Computed values

1. the reaction Rh(Me-amd)(CO)2* + O* → Rh(CH3NC(CH3)NCH2)(CO)2* + OH* on Rh(111) precovered with 10.2 O per nm², 1.57 nm² cell, Me-amd: N,N'-dimethylacetamidinate: rev-vdW-DF2 (remark: this method missed its lab check on clean surfaces' barriers; the barrier may be too high, as the path starts above the reactants' lowest state; the clean surface's cell may differ in width; it binds differently on the clean surface) transition-state destabilisation relative to the clean surface, both energies referenced to the gas (positive = less stable) 2.72 eV
2. the reaction Si2H6* + Br* → SiH3SiH2* + HBr* on Si-terminated tetragonal WSi2(112) precovered with 6.4 Br per nm², 1.24 nm² cell: optB88-vdW//rev-vdW-DF2 (remark: the same calculation in rev-vdW-DF2 missed its lab check on clean surfaces' barriers; the layer has a lower arrangement that the search missed; the surface itself rearranges; the layer rearranges into a higher form than its reference, and a lower one may exist) transition-state destabilisation relative to the clean surface, both energies referenced to the gas (positive = less stable) 1.45 eV